Simulation summary

Q: What does DFT-PBE give for TiN on 2.1 nm HfO2 and 0.7 nm SiO2, oxygen plane with 3 vacant, contact plane with 4 vacant, second plane with 4 C?
A: The ideal work of adhesion is 9.09 J m⁻².